Formula & Symmetry & Case & Method & Remark & Isotropic hyperfine coupling constant of ¹⁷⁷Hf [MHz] & ¹⁷⁷Hf anisotropic hyperfine parameter b (A∥ = a + 2b) [MHz] \\
\hline
monoclinic HfO2 & P21/c & Al on Hf's site next to Nb on Hf's site, charge +1, spin 1/2, about C1 symmetry, nucleus: Hf with 7 O at 2.03 to 2.32 Å, 2.32 Å from the atom with the most spin & PBEsol on HSE06 geometries & a lower, rearranged state exists; the isotropic part lacks core polarization & -11.6 & -0.51 \\
HfZrO4 & Pc & W on Hf's site next to a vacancy of O, polar orthorhombic phase, Hf and Zr in alternate (001) planes, charge 0, spin 1, on the O site with 2 Hf and 2 Zr at a mean 2.19 Å, about C1 symmetry, nucleus: Hf with 7 O at 2.05 to 2.25 Å, 3.49 Å from the atom with the most spin & DD-PBE0 on HSE06 geometries & hardly checked against measurements for such a metal; the isotropic part lacks core polarization & 7.42 & 0.41 \\